crystal & symmetry & system & method & result \\
\hline
HgInGaSnP$_4$ & I$\bar{4}$ & - & DD-RSH-CAM with spin-orbit coupling & offset of the lowest direct gap above the band gap calculated with DD-RSH-CAM 0.00 eV \\
MnFeCo$_2$(221) surface & P4/mmm & - & DFT-r2SCAN & electron work function 4.15 eV \\
AcB3O6 & C2/c & - & DFT-r2SCAN & cell volume per atom 11.2 Å^3/atom \\
Ag$_2$CdGeS$_4$(110) surface & I$\bar{4}$ & - & r²SCAN+rVV10 & surface energy σ 0.63 J m-2 \\
Ge6Si3P4S12 & P-43m & - & the study of doping limits (r²SCAN, against HSE06's band edges) & lowest Fermi level attainable by p-type doping, referenced to the VBM 1.02 eV; n-type doping limit below the conduction band minimum 0.96 eV \\
Hf6O11(CO3) & P-1 & - & DFT-HSE06 & calculated band gap E$_g$ 5.86 eV \\
NaBa$_4$Lu$_3$H$_6$O$_6$ & R$\bar{3}$ & - & r²SCAN+U ΔSCF, scaled to measurement & predicted lowest Ce³⁺ 4f → 5d excitation energy 2.20 eV \\
ZnBeS$_2$ & I$\bar{4}$2d & S-site P ($\mathrm{P_{S}}$) & the study of a defect (r²SCAN, against HSE06's band edges, with one trapped carrier's self-interaction removed) & defect formation energy at mid-gap under the most favorable growth conditions 0.77 eV \\